Calculations on an In atom (bonded to 6 O; 3.87 Å from the defect) at an O vacancy holding one H (charge -1; as H on metal; the missing O was bonded to 4 In; nearest metals In at 1.8 Å, In at 2.1 Å, In at 2.5 Å, In at 2.5 Å and Ga at 3.4 Å) in amorphous In-Ga-Zn oxide (In:Ga:Zn = 4:1:1) with LAK on r²SCAN geometries (remark: such values missed their lab check, which had only other elements; a learned potential made the glass; it may ionize in a larger cell; metals trap two of the electrons, and in HSE06 such forms are almost never as stable as charge +1) yield an indium-115 quadrupolar coupling C_Q of -120 MHz.
Calculations on an In atom (bonded to 5 O and 1 H; to 6 O without the defect; 2.14 Å from the defect) at an O vacancy holding one H (charge +1; as H on metal; the missing O was bonded to 4 In; nearest metals In at 2.0 Å, In at 2.3 Å, In at 2.4 Å, In at 2.5 Å and In at 3.3 Å) in a-InGaO (In:Ga = 2:1) with HSE06 on r²SCAN geometries (remark: such values missed their lab check, which had only other elements; a learned potential made the glass; includes a lasting rearrangement of the glass) yield an indium-115 quadrupolar coupling C_Q of -175 MHz.
Calculations on an In atom (bonded to 5 O; to 6 O without the defect; 2.40 Å from the defect) at an O vacancy (charge 0; the missing O was bonded to 3 In and 1 Zn; nearest metals In at 2.1 Å, Zn at 2.1 Å, In at 2.1 Å, In at 2.4 Å and In at 3.8 Å) in a-InZnO (In:Zn = 5:1) with r²SCAN (remark: such values missed their lab check, which had only other elements; a learned potential made the glass; it may ionize in a larger cell) yield an indium-115 quadrupolar coupling C_Q of 233 MHz and a quadrupolar asymmetry parameter η_Q of 0.68.
Calculations on an In atom (bonded to 6 O and 1 H; to 6 O without the defect; 2.11 Å from the defect) at interstitial H (charge -1; as H on metal; nearest metals In at 1.7 Å, Zn at 1.8 Å, In at 2.1 Å, In at 3.3 Å and In at 3.4 Å) in amorphous In-Zn oxide (In:Zn = 2:1) with HSE06 on r²SCAN geometries (remark: such values missed their lab check, which had only other elements; a learned potential made the glass; usually not the lowest form at this charge) yield an indium-115 quadrupolar coupling C_Q of -217 MHz.
Calculations on an In atom (bonded to 5 O; to 6 O without the defect; 2.24 Å from the defect) at an O vacancy with one H 2.9 Å away (charge -1; as H on metal; the missing O was bonded to 2 In, 1 Ga and 1 Zn; the metals nearest to the vacant site are Ga at 1.4 Å, In at 2.0 Å, In at 2.2 Å, Zn at 2.4 Å and Ga at 3.2 Å) in non-crystalline In–Ga–Zn oxide with [In]:[Ga]:[Zn] = 3:1:1 with HSE06 on r²SCAN geometries (remark: such values missed their lab check, which had only other elements; a learned potential made the glass; the structure isn't a minimum in HSE06; it may ionize in a larger cell; metals trap two of the electrons, and in HSE06 such forms are almost never as stable as charge +1) yield an indium-115 quadrupolar coupling C_Q of -241 MHz.
Calculations on an In atom (bonded to 6 O; 3.82 Å from the defect) at an O vacancy (charge 0; the missing O was bonded to 1 In and 2 Ga; nearest metals In at 1.7 Å, Ga at 1.8 Å, Ga at 2.8 Å, Ga at 3.1 Å and In at 3.3 Å) in amorphous In-Ga oxide (In:Ga = 1:2) with HSE06 on r²SCAN geometries (remark: such values missed their lab check, which had only other elements; a learned potential made the glass; includes a lasting rearrangement of the glass) yield an indium-115 quadrupolar coupling C_Q of -314 MHz.
Calculations on an In atom (bonded to 6 O; 3.87 Å from the defect) at an O vacancy holding two H (charge 0; as two H on metals; the missing O was bonded to 3 In and 1 Ga; nearest metals Ga at 2.1 Å, In at 2.2 Å, In at 2.2 Å, In at 2.3 Å and In at 3.6 Å) in a-InGaO (In:Ga = 3:1) with LAK on r²SCAN geometries (remark: such values missed their lab check, which had only other elements; a learned potential made the glass) yield an indium-115 quadrupolar coupling C_Q of 89 MHz.
With HSE06 on r²SCAN geometries, we obtain for an In atom (bonded to 5 O; to 6 O without the defect; 2.61 Å from the defect) at an O vacancy holding one H (charge -1; as H on metal; the missing O was bonded to 2 In, 1 Ga and 1 Zn; nearest metals Zn at 1.8 Å, Ga at 2.0 Å, In at 2.2 Å, In at 2.6 Å and In at 3.3 Å) in non-crystalline In–Ga–Zn oxide with [In]:[Ga]:[Zn] = 3:2:1 (remark: such values missed their lab check, which had only other elements; a learned potential made the glass; it may ionize in a larger cell; metals trap two of the electrons, and in HSE06 such forms are almost never as stable as charge +1; includes a lasting rearrangement of the glass) an indium-115 quadrupolar coupling C_Q of 265 MHz.
Calculations on an In atom (bonded to 5 O; 3.25 Å from the defect) at interstitial H (charge -1; as a hydroxyl; nearest metals In at 2.5 Å, In at 2.6 Å, In at 2.6 Å, In at 2.7 Å and In at 3.0 Å) in amorphous In2O3 with r²SCAN (remark: such values missed their lab check, which had only other elements; a learned potential made the glass; it may ionize in a larger cell; metals trap two of the electrons, and in HSE06 such forms are almost never as stable as charge +1; includes a lasting rearrangement of the glass) yield an indium-115 quadrupolar coupling C_Q of 244 MHz and a quadrupolar asymmetry parameter η_Q of 0.49.
With LAK on r²SCAN geometries, we obtain for an In atom (bonded to 6 O; 2.70 Å from the defect) at interstitial H (charge +1; as a hydroxyl; nearest metals Ga at 2.4 Å, Zn at 2.6 Å, Zn at 2.7 Å, In at 2.7 Å and Ga at 3.0 Å) in non-crystalline In–Ga–Zn oxide with [In]:[Ga]:[Zn] = 2:1:3 (remark: such values missed their lab check, which had only other elements; a learned potential made the glass) an indium-115 quadrupolar coupling C_Q of -189 MHz.
With r²SCAN, we obtain for an In atom (bonded to 6 O; 3.89 Å from the defect) at an O vacancy with one H 2.7 Å away (charge -1; as H on metal; the missing O was bonded to 2 In and 1 Zn; the metals nearest to the vacant site are Zn at 1.7 Å, In at 1.7 Å, In at 2.3 Å, Zn at 3.2 Å and In at 3.3 Å) in a-InGaZnO₄ (low density, 5.53 g/cc) (remark: such values missed their lab check, which had only other elements; a learned potential made the glass; metals trap two of the electrons, and in HSE06 such forms are almost never as stable as charge +1; the sign means little, as η is near 1) an indium-115 quadrupolar coupling C_Q of 322 MHz and a quadrupolar asymmetry parameter η_Q of 0.97.
With HSE06 on r²SCAN geometries, we obtain for an In atom (with a share of the trapped electrons; neighbours O at 2.11, 2.18, 2.22 and 2.32 Å; nearest metal In at 2.96 Å; 2.6 Å from the defect) at interstitial H (charge -1; as a hydroxyl; nearest metals Ga at 2.4 Å, In at 2.5 Å, In at 2.6 Å, Ga at 3.1 Å and In at 3.2 Å) in amorphous In-Ga oxide (In:Ga = 1:1) (remark: such values missed their lab check, which had only other elements; a learned potential made the glass; metals trap two of the electrons, and in HSE06 such forms are almost never as stable as charge +1; includes a lasting rearrangement of the glass; the sign means little, as η is near 1) an indium-115 quadrupolar coupling C_Q of -149 MHz and a quadrupolar asymmetry parameter η_Q of 0.92.